Computed values

Task: estimate the r²SCAN result for HgCd(SCN)4 [I-4].
Answer: energy offset between the first and second valence bands 0.02 eV